Calculated properties

Co2Y2Mg3 (P2/m, no. 10); r2SCAN meta-GGA; theoretical band gap 0.00 eV
AgKSe (1 0 0) (P4/nmm, no. 129), 8.9 Å slab; HSE06 hybrid DFT; theoretical band gap 1.48 eV
Cd2Mg6KRbP6 (Fmm2, no. 42); RS-DDH; theoretical band gap 1.96 eV
BaSr3Ta4Ir4 (I4mm); r2SCAN-L; theoretical band gap 0.00 eV
BiCuO3 (0 0 1) (P21/c, no. 14), 4.2 Å slab; HISS; theoretical band gap 2.58 eV
ZnNi2Mn (1 0 0) (I4/mmm, no. 139), 3.7 Å slab; HSE12s; theoretical band gap 0.00 eV
Cu4Y4O4Se3S (I4mm, no. 107); HSE06 hybrid DFT; theoretical band gap 2.45 eV
Al3ZnSc3Si2 (P-62m, no. 189); WC; theoretical band gap 0.00 eV